Calculated properties

* Ru thermal ALD on Ru(10-15) with Ru(Me-amd)2(CO)2 as the precursor and H2O as the co-reactant, doses: 10 Pa for 2 s then 100 Pa for 10 s, with 5 s purges, Me-amd: N,N'-dimethylacetamidinate: a mean-field microkinetic model on RPBE//rev-vdW-DF2 (worse than guessing on published processes) (remark: this model missed its lab check; every site acts as a step edge in the model; the precursor already loosens a ligand as it lands; the model has no sink for the precursor's carbon, so any that stays limits growth; unlimited, CVD-like growth from an endless supply of gas) net Ru growth per cycle (200 °C) 4.7 atoms/nm²